{"formula": "CoSi", "sg": "P213", "case": "interstitial N, under 1 bar of N2, if no compound forms", "xc": "PBEsol on rescaled r2SCAN geometries", "remark": "not checked against measurements", "common logarithm of the equilibrium N-to-host atom ratio in solid solution at 100 °C": -41.5, "common logarithm of the equilibrium N-to-host atom ratio in solid solution at 400 °C": -25.0, "common logarithm of the equilibrium N-to-host atom ratio in solid solution at 800 °C": -17.3}
{"formula": "NbAl3", "sg": "I4/mmm", "case": "interstitial N, under 1 bar of N2, if no compound forms", "xc": "RPBE on rescaled r2SCAN geometries", "remark": "not checked against measurements", "common logarithm of the equilibrium N-to-host atom ratio in solid solution at 100 °C": -19.7, "common logarithm of the equilibrium N-to-host atom ratio in solid solution at 400 °C": -13.0, "common logarithm of the equilibrium N-to-host atom ratio in solid solution at 800 °C": -9.9}